| Compound | Symmetry | Case | Method | Remark | Result |
|---|---|---|---|---|---|
| AgTaO3 | Pm-3m | -3% biaxial strain in the (001) plane, other dimensions held | CHGNet 0.3.0 (machine-learned potential) | without LO-TO splitting | highest zone-center phonon frequency 671 cm⁻¹ |
| cubic InPt3 | Pm-3m, no. 221 | in the unit cell of Pt3Ag | MACE-MPA-0 (machine-learned potential) | - | shear modulus (Hill average) 67.79 GPa; Young's modulus (Hill average) 185.6 GPa; elastic constant C11 293.4 GPa; elastic constant C12 206.5 GPa; elastic constant C44 91.39 GPa; Poisson's ratio (Hill average) 0.369 |
| tetragonal ZrHfO4 | I-4m2, no. 119 | - | PBEsol | - | bulk modulus 190 GPa |
| Ga3AsSb2 | I-4m2 | - | r²SCAN | without LO-TO splitting | highest zone-center phonon frequency 248 cm⁻¹ |
| CrBr3 | - | free-standing 2D crystal, +1.5% in-plane biaxial strain | PBEsol | - | calculated band gap 1.4 eV |
| Sr2CaTi2O7 | I4mm | - | r²SCAN | - | calculated band gap 2.3 eV |
| RuCo2Ni | P4/mmm | - | WC | not the ground state | net magnetic moment 0.8 μB per atom |
| tetragonal Sn4PbTe5 | I4/mmm, no. 139 | +1% biaxial strain parallel to (100) | r²SCAN | - | lattice constant c 32.34 Å; density 6.571 g/cm³; mean distance to the nearest neighbour 3.198 Å; shortest distance from Te to its first shell of neighbours 3.187 Å; longest distance from Te to its first shell of neighbours 3.291 Å; strain normal to the (100) plane -0.612 % |
| Li2Mn3O6 | P-1 | - | PBE+U | - | volume 10 Å³ per atom |
| trigonal Ge5Si3 | P3m1, no. 156 | uniaxial strain ε = +3.6% along [1-100] | PBE | - | energy relative to the unstrained cell 11.40 meV/atom; uniaxial stress, positive in tension 4.497 GPa |
| orthorhombic Pb4Au | Ccce, no. 68 | under +5.4% shear between [100] and [001] | PBE | - | density of states within about 0.2 eV of the Fermi level 0.464 states/eV per atom |
| orthorhombic NbTaNa2O6 | Pmm2, no. 25 | - | MACE-MPA-0 (machine-learned potential) | - | energy relative to the Pm structure 0.01 meV/atom |